Calculated properties

compound; space group; system; functional; result
Ca1 P2 Zn2; P-3m1; (0001) plane strained biaxially by +1%; PBEsol+D3(BJ); "hole mass (harmonic mean over directions) 0.245 m_e; energy relative to the unstrained cell 1.893 meV/atom; mean in-plane stress, positive in tension 1.899 GPa"
Al3 Ga1 N4; Cm; (001) plane strained biaxially by -1.5%; r2SCAN; hole mass (harmonic mean over directions) 0.695 m_e